DFT results

Task: estimate the DD-r2SCAN result for interstitial F in monoclinic HfO2 (P21/c) (net spin 1 μB at charge 0 and 0 μB at charge -1, in a metastable form at charge -1) (remark: such barriers missed their lab check, and real ones can be far lower).
Answer: classical thermal barrier for electron capture from the 1D configuration-coordinate model, starting charge state 0 0.72 eV and Marcus activation energy for electron capture by the defect in charge state 0 0.97 eV

Task: estimate the DD-r2SCAN result for Au_Si–Al_Si in silicon (Si) (overall spin moment 1 μB when the defect charge is +1, 2 μB when it is 0) (remark: the spin is unsure; from an extrapolated curve; such barriers missed their lab check, and real ones can be far lower).
Answer: classical hole capture barrier at charge 0 from the configuration coordinate diagram 0.08 eV

Q: What does r2SCAN give for a P_Si center in beta-silicon nitride (net spin moment: 1 μB for charge 0, 0 μB for charge -1, metastable defect configuration for charge 0) (remark: one charge is never the lowest (negative U); it has rearranged away from the named sites; one vibration describes it poorly; such barriers missed their lab check, and real ones can be far lower)?
A: The classical thermal barrier for electron capture from the 1D configuration-coordinate model, starting charge state 0 is 0.03 eV, the Marcus activation energy for electron capture by the defect in charge state 0 is 0.00 eV, the classical hole capture barrier at charge -1 from the configuration coordinate diagram is 0.29 eV and the Marcus-theory energy barrier to hole capture, initial charge -1 is 0.01 eV.